Formula  Space group  Case  Functional  Remark  Substitution energy E_sub [eV]
delafossite AgAlO₂  R3̄m, rhombohedral  Mo at the Al position, substitution level 1/7  r2SCAN  -  4.62
In₄GaAl₂As₇  Cm, monoclinic  Si at the As position (site 3 of 7), substitution level 1/21  HSE06  doubtful: it includes the strain energy of another functional's geometry  2.23
ordered Mg₀.₂Cd₀.₈S₀.₆Se₀.₄  Cm, monoclinic  Pb at the Cd position (site 4 of 4), substitution level 1/16  SevenNet-l3i5 (machine-learned potential)  -  0.65
In2Ge2O7  Fd-3m  P substituting for O (2-fold site), 1 in 28  r2SCAN  -  6.82